DFT results

Task: estimate the r2SCAN+rVV10 result for the reaction C2H2(g) → C2H2* (addition to dangling bonds; one C atom bonds to each site) at two top atoms that face each other across a trough (bare Si and bare Si) on otherwise H-covered Si(110) (1.25 nm² cell).
Answer: R_C–Si (product, shorter of two bonds formed) 1.89 Å and newly formed C-Si bond length in the product (longer of two) 1.89 Å